Calculated properties

Crystal; System; Functional; Remark; +3/+1 CTL referenced to the VBM of amorphous In2O3 [eV]; +1/-1 CTL referenced to the VBM of amorphous In2O3 [eV]
V_O with added N near the a-HfO2/a-In2O3 interface; in the amorphous HfO2, 5.4 Å away from interface 1; HISS; "one site in one model; includes a wider rearrangement of the stack; the same calculation in HSE06 missed its lab check"; 2.03; 2.36